{"formula": "AgCuSnSe₄", "sg": "Imma, no. 74", "xc": "DFT (r2SCAN)", "Vzz(Sn) [×10²¹ V/m²]": -6.32, "η of the EFG at Sn": 0.25}